At the RPBE//rev-vdW-DF2 level, the reaction SiH2Cl2* → SiH2Cl* + Cl* on Ni-terminated δ-Ni2Si(100) (axes b < a < c) precovered with 22.9 Ni per nm² (1.05 nm² cell) (remark: the path may rise further; only an estimate, as no saddle converged; further bonds break past the saddle) shows a reverse activation barrier from the separately adsorbed products of 2.17 eV and an energy of the transition state relative to the gas-phase reactant of 0.05 eV.

According to rev-vdW-DF2, SiH$_{2}$I$_{2}$(ads) → SiHI$_{2}$(ads) + H(ads) on Si-terminated tetragonal MoSi$_{2}$(112), N(CH$_{3}$)$_{2}$-precovered at 4.0 nm⁻² (in-plane cell area 1.24 nm²) (remark: this method missed its lab check on clean surfaces' barriers; the surface itself rearranges) has a reverse activation barrier from the separately adsorbed products of 1.00 eV.

At the RPBE//rev-vdW-DF2 level, CH$_{3}$CH$_{2}$I* → CH$_{3}$CHI* + H* on Ir(111) at a MeCp precoverage of 1.9 nm⁻² (in-plane cell area 1.61 nm²) (remark: the barrier may be too high, as the path starts above the reactants' lowest state) shows a reverse activation barrier from the separately adsorbed products of 1.08 eV.

According to rev-vdW-DF2, the reaction MoOCl4* → MoCl4* + O* on Mo(110) precovered with 10.7 CO per nm² (1.12 nm² cell) (remark: this method missed its lab check on clean surfaces' barriers; it may split as it lands; a ligand has nearly left the adsorbed molecule; the layer rearranges into a higher form than its reference, and a lower one may exist; only an estimate, as no saddle converged) has a reverse activation barrier from the separately adsorbed products of 1.67 eV.

According to r²SCAN+rVV10//rev-vdW-DF2, the reaction Si2H6* → 2 SiH3* on Ru/Si-terminated CsCl-type RuSi(110) precovered with 6.2 CO per nm² (in-plane cell area 0.97 nm²) (remark: the same calculation in rev-vdW-DF2 missed its lab check on clean surfaces' barriers) has a reverse activation barrier from the separately adsorbed products of 2.39 eV, an energy of the transition state relative to the gas-phase reactant of -0.21 eV and an energy of the transition state less that on the clean surface, both relative to the gas of 1.85 eV.

At the RPBE//rev-vdW-DF2 level, the formation of SiH$_{2}$Cl* and Cl* from SiH$_{2}$Cl$_{2}$* on the Ni/Si-terminated NiSi(111) slab with CH$_{2}$CHCH$_{2}$ preadsorbed at a surface density of 1.7 nm⁻² (in-plane cell area 1.16 nm²) (remark: the saddle is mainly another motion than the bond's breaking) shows a reverse activation barrier from the separately adsorbed products of 1.62 eV.

According to r²SCAN+rVV10//rev-vdW-DF2, dissociation of adsorbed SiH$_{3}$Cl into SiH$_{2}$Cl* and H* on Si-terminated Mo$_{3}$Si(110) bearing 3.7 N(CH$_{3}$)$_{2}$ per nm² (in-plane cell area 1.35 nm²) (remark: the same calculation in rev-vdW-DF2 missed its lab check on clean surfaces' barriers; the layer rearranges into a higher form than its reference, and a lower one may exist; the search may have missed a lower arrangement of the layer) has a reverse activation barrier from the separately adsorbed products of 0.03 eV, an energy of the transition state relative to the gas-phase reactant of -1.15 eV and an energy of the transition state less that on the clean surface, both relative to the gas of 0.34 eV.

At the r²SCAN+rVV10//rev-vdW-DF2 level, the dissociation of adsorbed Si$_{3}$H$_{8}$ into adsorbed SiH$_{3}$SiH$_{2}$ and SiH$_{3}$ on Si-terminated NbSi$_{2}$(10$\bar{1}$2) with 6.5 preadsorbed Br atoms per nm² (in-plane cell area 1.53 nm²) (remark: the same calculation in rev-vdW-DF2 missed its lab check on clean surfaces' barriers; the surface itself rearranges; the layer rearranges into a higher form than its reference, and a lower one may exist; an adsorbed state may be short-lived; only an estimate, as no saddle converged) shows a reverse activation barrier from the separately adsorbed products of 2.73 eV.

At the RPBE//rev-vdW-DF2 level, the formation of SiH$_{2}$Cl* and H* from SiH$_{3}$Cl* on the Co/Si-terminated CoSi(100) slab with CH$_{2}$CHCH$_{2}$ preadsorbed at a surface density of 3.4 nm⁻² (in-plane cell area 1.17 nm²) (remark: the layer rearranges into a higher form than its reference, and a lower one may exist) shows a reverse activation barrier from the separately adsorbed products of 0.58 eV, an energy of the transition state relative to the gas-phase reactant of 0.70 eV and an energy of the transition state less that on the clean surface, both relative to the gas of 1.09 eV.

At the rev-vdW-DF2 level, the conversion of adsorbed HCOOH to adsorbed COOH plus adsorbed hydrogen on Ru(10$\bar{1}$5) covered beforehand by 0.6 p-cymene per nm² (1.69 nm² cell, cymene: p-cymene) (remark: this method missed its lab check on clean surfaces' barriers; the search may have missed a lower arrangement of the layer) shows a reverse activation barrier from the separately adsorbed products of 0.99 eV.

At the rev-vdW-DF2 level, the reaction CH2C(C)CH2* → CH2C(C)CH* + H* on Al-terminated RuAl(100) precovered with 1.9 tmm per nm² (1.07 nm² cell, tmm: trimethylenemethane) (remark: this method missed its lab check on clean surfaces' barriers) shows a reverse activation barrier from the separately adsorbed products of 0.50 eV.

At the r²SCAN+rVV10//rev-vdW-DF2 level, the surface step Rh(CO)$_{2}$(ads) → Rh(CO)(ads) + CO(ads) on Al/Rh-terminated RhAl(110) with a preadsorbed Al(CH$_{3}$) coverage of 5.9 nm⁻² (in-plane cell area 1.01 nm²) (remark: the same calculation in rev-vdW-DF2 missed its lab check on clean surfaces' barriers; the layer rearranges into a higher form than its reference, and a lower one may exist; the saddle has no imaginary mode on a rigid slab) shows a reverse activation barrier from the separately adsorbed products of 1.23 eV.